Computed values

formula, symmetry, system, theory, remark, result
PrAuIn, P-62m, -, r2SCAN, -, ΔEf -0.84 eV/atom
Ti₄NiC₂, Cmcm, -, r2SCAN, -, ΔEf -0.72 eV/atom
Ag₄SiO₄(111) surface, P4₂/n, -, PBEsol, -, surface formation energy 0.52 J m-2
RhPd, R-3m, -, PBEsol, -, "intrinsic (phonon-limited) resistivity along the easy transport direction at 300 K 9.79 micro-ohm cm; resistivity anisotropy ρ_max/ρ_min 1.17; resistivity due to phonon scattering at 77 K, calculated with Ziman's formula 1.43 micro-ohm cm; phonon-limited temperature coefficient of resistivity α (300 K) 0.366 % per K; electron mean free time in the Drude model at 300 K 10.1 fs; DFT-PBEsol intraband plasma frequency 6.86 eV"
β-Bi₂O₃, -, -, r2SCAN+rVV10, -, largest longitudinal-mode acousto-optic figure of merit 38.82 10⁻¹⁵ s³/kg; maximum Brillouin figure of merit n⁷p²/(ρv) 860.1 10⁻⁹ m² s/kg; pressure coefficient of the mean refractive index 31.20 10⁻³ per GPa; maximum stress-optic coefficient 9.10 per TPa
BaPdCd₂(010) surface, Cmcm, -, r2SCAN, -, work function 2.21 eV
BiWAsO₆, Amm2, -, "Meep, on r2SCAN with the gap of HSE06", -, wire-grid polarization extinction ratio (PER) at 248 nm 7.5 dB; wire grid polariser transmission at 248 nm 76 %
Cu₃In₂AlSe₆, C2, -, Boltzmann equation in r2SCAN, -, "κL,max/κL,min (r2SCAN, 300 K) 1.07; r2SCAN phonon thermal conductivity κph in the direction of poorest heat conduction at 300 K 4.31 W/mK; mean relative phonon linewidth at 300 K (r2SCAN) 2.8 %; isotropic average of the lattice thermal conductivity tensor at 300 K (Boltzmann transport, r2SCAN meta-GGA) 4.50 W/mK"
Zn₂Si₂AsP₃, C2, "temperature: 600, bands: hse06, carriers: holes, doping: 19", r2SCAN's bands fitted to HSE06's (without spin-orbit coupling), -, HSE06 energy gap Eg of the underlying band structure 1.90 eV
In₂GeSe, I4̄2d, -, r2SCAN+rVV10, -, "lattice contribution to the thermal conductivity along a at 300 K (Boltzmann transport, r2SCAN functional) 6.50 W/mK; lattice thermal conductivity along the b axis at 300 K (BTE, r2SCAN) 6.50 W/mK; κL,c(300 K) from DFT (r2SCAN) + phonon BTE 6.15 W/mK; MFP below which phonons contribute 50% of κ_lat at 300 K (r²SCAN, BTE) 118.8 nm; isotopically pure average lattice thermal conductivity at 300 K (r2SCAN, BTE) 6.44 W/mK; fractional four-phonon contribution to the inverse lifetime of heat-carrying phonons at 300 K from Boltzmann transport theory at the r2SCAN level 18.9 %"
LaScHg, P4/nmm, -, r2SCAN, -, net magnetization 0.00 μ_B/atom
Sc₄As₃Se, Cmmm, -, r2SCAN, -, shear modulus of elasticity 63 GPa; modulus of elasticity 154 GPa
YNiO3, Pnma, "gap: own, wavelength: 365, period: 100, width: 30, height: 150", "r2SCAN, with independent particles", -, index of refraction of the film at 365 nm 1.88; film extinction coefficient at 365 nm 0.92
Zr₅Sn₄, P6₃/mcm, -, "r2SCAN, for the best-conducting or the mean polarisation", above a zero of ε1 at 1.38 eV that is too damped to count, lowest plasmon energy (best-conducting or mean polarization) 16.23 eV
Fe₅Ge₂B(110) surface, I4/mcm, -, r2SCAN, -, surface formation energy 1.34 J m-2
BaGa₂O₃S, Imm2, -, HSE06, -, calculated bandgap energy 4.36 eV